Simulation summary

When SnMgGe2N4 (Cm, no. 8) ((001)-plane biaxial strain: -1.2%) is calculated with DFT-PBEsol, the harmonic average of the effective mass of holes over crystal directions is 0.784 m₀, the ΔE vs. the undeformed cell is 2.754 meV per atom and the average of the two in-plane principal stresses (tension taken as positive) is -2.632 GPa.

We ran DFT-PBEsol on Zr2N2O (P1, no. 1) (-4.5% axial strain along [001] at fixed cross-section) (remark: doubtful) and found that its harmonic average of the effective mass of holes over crystal directions is 0.868 m₀.